DFT results

compound	space group	system	theory	remark	result
Sr$_2$Pd$_4$P$_3$	I$\bar{4}$m2	chlorine replacing phosphorus (ClP) (4-fold site), 1 in 15	r2SCAN meta-GGA	-	substitution energy 0.17 eV
SrCaCuGe2Si	Fmmm	Ti substituting for Ca, 1 in 4	HSE12s	-	density of states within about 0.4 eV of the Fermi energy 0.156 states/eV per atom; spin polarisation near the Fermi level -3.28 %; total spin magnetic moment of the cell 1.92 Bohr magnetons; max. atomic spin moment m$_s$ 1.801 Bohr magnetons
Hg3Zn5SSe7	Pm	-	HSE06 hybrid DFT	-	computed widest gap in the density of states around E$_F$ 1.194 eV; computed energy separation between the highest filled and lowest empty states 1.194 eV
CsTlO$_2$	R$\bar{3}$m	-	r2SCAN meta-GGA	-	volume 18.4 Å³/atom
NiAgIn2	Imm2	(010) surface, 10.8 Å film	HISS	doubtful: the cell's symmetry or starting geometry may have kept it from a lower structure	WF 4.22 eV
HfPtNi$_4$	F$\bar{4}$3m	cobalt replacing platinum (CoPt), 1 in 4	DFT (PBEsol)	doubtful	density of states within about 0.4 eV of the Fermi energy 1.172 states/eV per atom
La$_3$Zn$_2$Ga	P4/mmm	-	r2SCAN meta-GGA	-	density of states within about 0.4 eV of the Fermi energy 0.867 states/eV per atom
HfZrC	P3m1	(11-20) surface, 8.2 Å film	SevenNet-l3i5 (machine-learned potential)	-	E$_{surf}$ 1.97 J/m²
(311) Mn$_3$Ge surface	Pm$\bar{3}$m	6.5 Å film	r2SCAN meta-GGA	-	density of states within about 0.2 eV of the Fermi energy 0.717 states/eV per atom; spin polarisation near the Fermi level -25.44 %; max. atomic spin moment m$_s$ 4.226 Bohr magnetons
RuIn$_3$	-	thin (100)-oriented layer, about 10 Å thick, with Tl for the outermost In	HISS	-	net magnetic moment μ 0.17 μ_B/atom
Ga$_3$As$_2$Sb	Cmc2$_1$	-	DFT (PBEsol)	-	volume 24.5 Å³/atom
IrCoPtAl	P4mm	(110) surface, 5.9 Å film	HISS	doubtful: it includes the strain energy of another functional's geometry	E$_{surf}$ 2.19 J/m²
SnSSe	-	arsenic replacing sulfur (AsS) in a sheet, 1 in 12	HSE12	-	computed widest gap in the density of states around E$_F$ 1.317 eV; computed energy separation between the highest filled and lowest empty states 1.317 eV; total spin magnetic moment of the cell 1 Bohr magnetons; max. atomic spin moment m$_s$ 0.454 Bohr magnetons
BeCdSe$_2$	Pmc2$_1$	-	HSE06 hybrid DFT	-	computed direct gap E$_g$,dir 2.498 eV
Ba2Cu2O3	C2/m	-	MACE-MPA-0 (machine-learned potential)	without LO-TO splitting	highest optical phonon frequency at Γ 740 cm^-1
BaIr2Sn2	I4/mmm	neutral Sn vacancy, 25-atom cell	MS-B86bl	-	density of states within about 0.4 eV of the Fermi energy 0.533 states/eV per atom
In$_4$Se$_3$S	P6$_3$mc	chlorine replacing sulfur (ClS), 1 in 6	r²SCAN+D3(BJ)	-	substitution energy 0.89 eV
Ti2Ag	I4/mmm	Hf substituting for Ag, 1 in 9	HISS	-	density of states within about 0.4 eV of the Fermi energy 0.470 states/eV per atom
L12 NbRu3	Pm-3m	Ta substituting for Nb, 1 in 8	DFT (PBEsol)	-	density of states within about 0.4 eV of the Fermi energy 1.090 states/eV per atom
(001) Ti$_3$Rh surface	Cmcm	8.8 Å film	r2SCAN meta-GGA	-	WF 4.26 eV
Sc3Ir2Ga3	P31m	Hf substituting for Sc, 1 in 9	DFT (PBEsol)	-	density of states within about 0.4 eV of the Fermi energy 0.578 states/eV per atom
MoRh$_2$	Pnma	-	DFT (PBEsol)	-	density of states within about 0.4 eV of the Fermi energy 0.676 states/eV per atom
CaLaN4	C2	neutral La-on-Ca antisite, 24-atom cell	HSE06 hybrid DFT	-	density of states within about 0.4 eV of the Fermi energy 0.370 states/eV per atom
Sr$_4$RuFeO$_8$	Cmmm	-	r2SCAN meta-GGA	-	density of states within about 0.4 eV of the Fermi energy 0.098 states/eV per atom; spin polarisation near the Fermi level 52.37 %; max. atomic spin moment m$_s$ 3.888 Bohr magnetons
MgTiTa	P4/nmm	-	r²SCAN+SOC	-	E$_{form}$ 0.06 eV per atom
famatinite Cu$_3$SbS$_4$	I$\bar{4}$2m	indium replacing copper (InCu) (site 2 of 2), 1 in 12	SOGGA	-	density of states within about 0.4 eV of the Fermi energy 0.364 states/eV per atom
MnFePt$_2$Ni$_{12}$	P4/mmm	neutral antisite nickel on the platinum sublattice (NiPt) (site 2 of 2), 32-atom cell	PBEsol+DMFT	-	largest long-lived d-shell local moment in the paramagnetic state 3.621 Bohr magnetons; largest instantaneous d-shell moment m$_{inst}$ 3.763 Bohr magnetons
AlBNP	R3m	-	r²SCAN+D3(BJ)	-	unit-cell parameter a 3.152 angstrom; length of lattice vector c 15.85 angstrom
(110) HfIrCoAl surface	F$\bar{4}$3m	4.3 Å film	vdW-DF-cx	-	net magnetic moment μ 0.00 μ_B/atom
CuGa2AsSe2	Cmc21	-	DFT (PBEsol)	-	lowest optical phonon frequency at Γ (imaginary shown as negative) 43.29 cm^-1
NiNbO$_4$	I4$_1$md	neutral niobium monovacancy (VNb), 36-atom cell	r²SCAN+rVV10	-	total spin magnetic moment of the cell 7 Bohr magnetons; max. atomic spin moment m$_s$ 1.035 Bohr magnetons
Zr$_3$TiNi$_4$In$_2$Sb$_2$	C2	-	r²SCAN+rVV10	doubtful	reciprocal of the direction-averaged inverse hole effective mass 1.162 m0